Calculated properties

- Si3Ge(112) (P-4m2) [diamond structure (110)]/GaAs(110) (F-43m) stack: r²SCAN+rVV10 with HSE06 band edges VBO (Si3Ge − GaAs) -0.0145 eV, CBO (Si3Ge − GaAs) -0.495 eV